According to transition-state theory on RPBE//r2SCAN+rVV10, the reaction SiHCl3(g) → SiHCl2* + Cl* (dissociative adsorption; the two halves go to facing atoms of two dimer rows) at whichever two nearby dimer atoms give the lowest path (bare Ge and bare Ge) on clean Ge(001)-2×1, strained by +1.5% in its plane (2.64 nm² cell) (remark: r2SCAN+rVV10 missed its lab check on barriers) has a log10 of the rate of crossing the barrier in s⁻¹ (from the gas at 1 Torr, per free site, 300 °C) of -4.9, a log10 of the rate of crossing the barrier in s⁻¹ (from the gas at 1 Torr, per free site, 400 °C) of -4.0 and a log10 of the rate of crossing the barrier in s⁻¹ (from the gas at 1 Torr, per free site, 500 °C) of -3.3.
At the transition-state theory on RPBE//r2SCAN+rVV10 level, the etch step (*O)3GeF + HF(g) → (*O)2GeF2 + *OH (HF breaking the Ge-O back bond; Ge in place of the reacting Si atom) on OH-terminated SiO<sub>2</sub>(101) (α-cristobalite, single silanols, 4.9 OH nm⁻²) (1.63 nm² slab model) (remark: r2SCAN+rVV10 missed its lab check on barriers; a lower path may exist) shows a log10 of the rate of crossing the barrier in s⁻¹ (from the gas at 1 Torr, per free site, 25 °C) of -16.9, a log10 of the rate of crossing the barrier in s⁻¹ (from the gas at 1 Torr, per free site, 250 °C) of -8.7, a log10 of the rate of crossing the barrier in s⁻¹ (from the gas at 1 Torr, per free site, 600 °C) of -4.2, a log10 of the rate constant of crossing the barrier in s⁻¹ (from the adsorbed state, 25 °C) of -12.2, a log10 of the rate constant of crossing the barrier in s⁻¹ (from the adsorbed state, 250 °C) of -1.7 and a log10 of the rate constant of crossing the barrier in s⁻¹ (from the adsorbed state, 600 °C) of 3.8.